First-principles data

* reaction 1/2 [CoCl2]2(g) + 6 SiH3Cl(g) → CoSi2(s) + 4 SiCl2(g) + 9 H2(g): RPBE//rev-vdW-DF2 (remark: this method missed its lab check, putting depositions too far uphill) ΔE_rxn (electronic) 2.11 eV, thermodynamic driving force as ΔG of reaction at 200 °C, each gas at 1 bar -1.87 eV, thermodynamic driving force as ΔG of reaction at 300 °C, each gas at 1 bar -2.60 eV, thermodynamic driving force as ΔG of reaction at 400 °C, each gas at 1 bar -3.34 eV
* reaction Ni(iPr-dad)2(g) + 2 SiH3CH3(g) → NiSi2(s) + iPr-dad(g) + 5/3 CH3CHCH2(g) + CH2CCH2(g) + 2 HCN(g) + 6 H2(g), iPr-dad: 1,4-diisopropyl-1,4-diazabutadiene: RPBE//rev-vdW-DF2 (remark: this method missed its lab check, putting depositions too far uphill) ΔE_rxn (electronic) 4.80 eV, thermodynamic driving force as ΔG of reaction at 200 °C, each gas at 1 bar -2.29 eV, thermodynamic driving force as ΔG of reaction at 300 °C, each gas at 1 bar -3.54 eV, thermodynamic driving force as ΔG of reaction at 400 °C, each gas at 1 bar -4.80 eV
* net deposition reaction WCl6 (g) + 5 SiH2I2 (g) -> WSi2 (s) + 3 SiCl2 (g) + 10 HI (g): RPBE//rev-vdW-DF2 (remark: this method missed its lab check, putting depositions too far uphill) ΔE_rxn (electronic) 5.71 eV, thermodynamic driving force as ΔG of reaction at 200 °C, each gas at 1 bar 0.61 eV, thermodynamic driving force as ΔG of reaction at 300 °C, each gas at 1 bar -0.33 eV, thermodynamic driving force as ΔG of reaction at 400 °C, each gas at 1 bar -1.26 eV
* reaction Mo((CH3)3CN)2(N(CH3)2)2(g) + NH3(g) → Mo(s) + 5 HCN(g) + 7 CH4(g): RPBE//rev-vdW-DF2 (remark: this method missed its lab check, putting depositions too far uphill) ΔE_rxn (electronic) 3.02 eV, thermodynamic driving force as ΔG of reaction at 200 °C, each gas at 1 bar -4.95 eV, thermodynamic driving force as ΔG of reaction at 300 °C, each gas at 1 bar -6.42 eV, thermodynamic driving force as ΔG of reaction at 400 °C, each gas at 1 bar -7.87 eV
* the reaction Ir(EtCp)(cod)(g) + 39/2 H2(g) → Ir(s) + 15 CH4(g), cod: 1,5-cyclooctadiene: rev-vdW-DF2 (remark: this method missed its lab check, putting depositions too far uphill) ΔE_rxn (electronic) -15.39 eV, thermodynamic driving force as ΔG of reaction at 200 °C, each gas at 1 bar -10.68 eV, thermodynamic driving force as ΔG of reaction at 300 °C, each gas at 1 bar -10.27 eV, thermodynamic driving force as ΔG of reaction at 400 °C, each gas at 1 bar -9.79 eV
* reaction 3/4 [Al(N(CH3)2)3]2(g) + IrCl(CO)3(g) → IrAl(s) + 1/2 Al(N(CH3)2)Cl2(g) + 4 CH3NCH2(g) + 3 CO(g) + 2 H2(g): rev-vdW-DF2 (remark: this method missed its lab check, putting depositions too far uphill) ΔE_rxn (electronic) 6.20 eV, thermodynamic driving force as ΔG of reaction at 200 °C, each gas at 1 bar -0.29 eV, thermodynamic driving force as ΔG of reaction at 300 °C, each gas at 1 bar -1.45 eV, thermodynamic driving force as ΔG of reaction at 400 °C, each gas at 1 bar -2.61 eV
* reaction RuOF4(g) + 2 HCHO(g) → Ru(s) + CO2(g) + CO(g) + 4 HF(g): r²SCAN+rVV10//rev-vdW-DF2 (remark: this method missed its lab check, putting depositions too far uphill) ΔE_rxn (electronic) -4.70 eV, thermodynamic driving force as ΔG of reaction at 200 °C, each gas at 1 bar -6.57 eV, thermodynamic driving force as ΔG of reaction at 300 °C, each gas at 1 bar -6.96 eV, thermodynamic driving force as ΔG of reaction at 400 °C, each gas at 1 bar -7.34 eV
* reaction Rh(acac)(cod)(g) → Rh(s) + CH2CO(g) + 5 C2H2(g) + CO(g) + 7/2 H2(g), acac: acetylacetonate, cod: 1,5-cyclooctadiene: RPBE//rev-vdW-DF2 (remark: this method missed its lab check, putting depositions too far uphill) ΔE_rxn (electronic) 13.68 eV, thermodynamic driving force as ΔG of reaction at 200 °C, each gas at 1 bar 5.12 eV, thermodynamic driving force as ΔG of reaction at 300 °C, each gas at 1 bar 3.62 eV, thermodynamic driving force as ΔG of reaction at 400 °C, each gas at 1 bar 2.12 eV
* the reaction Mo(CO)6(g) + 4 SiH3Cl(g) → MoSi2(s) + 2 SiCl2(g) + 6 CO(g) + 6 H2(g): rev-vdW-DF2 (remark: this method missed its lab check, putting depositions too far uphill) ΔE_rxn (electronic) 5.89 eV, thermodynamic driving force as ΔG of reaction at 200 °C, each gas at 1 bar -0.26 eV, thermodynamic driving force as ΔG of reaction at 300 °C, each gas at 1 bar -1.41 eV, thermodynamic driving force as ΔG of reaction at 400 °C, each gas at 1 bar -2.56 eV
* reaction consuming 2 PtF6(g) and 4 SiH3Cl(g) and releasing 3 SiF4(g), 4 H2(g) and 4 HCl(g) per Pt2Si(s) formed: r²SCAN+rVV10//rev-vdW-DF2 (remark: this method missed its lab check, putting depositions too far uphill) ΔE_rxn (electronic) -33.43 eV, thermodynamic driving force as ΔG of reaction at 200 °C, each gas at 1 bar -35.97 eV, thermodynamic driving force as ΔG of reaction at 300 °C, each gas at 1 bar -36.47 eV, thermodynamic driving force as ΔG of reaction at 400 °C, each gas at 1 bar -36.98 eV
* reaction 3 Mo(CO)6(g) + SiCl4(g) + 2 H2(g) → Mo3Si(s) + 18 CO(g) + 4 HCl(g): optB88-vdW//rev-vdW-DF2 (remark: this method missed its lab check, putting depositions too far uphill) ΔE_rxn (electronic) 17.25 eV, thermodynamic driving force as ΔG of reaction at 200 °C, each gas at 1 bar 5.21 eV, thermodynamic driving force as ΔG of reaction at 300 °C, each gas at 1 bar 2.90 eV, thermodynamic driving force as ΔG of reaction at 400 °C, each gas at 1 bar 0.63 eV
* reaction Ti(N(CH3)2)2Cl2(g) + 11/3 Al(CH3)3(g) + 9/2 H2(g) → Al3Ti(s) + 2/3 AlCl3(g) + 2 CH3NCH2(g) + 11 CH4(g): rev-vdW-DF2 (remark: this method missed its lab check, putting depositions too far uphill) ΔE_rxn (electronic) -4.81 eV, thermodynamic driving force as ΔG of reaction at 200 °C, each gas at 1 bar -5.94 eV, thermodynamic driving force as ΔG of reaction at 300 °C, each gas at 1 bar -6.29 eV, thermodynamic driving force as ΔG of reaction at 400 °C, each gas at 1 bar -6.61 eV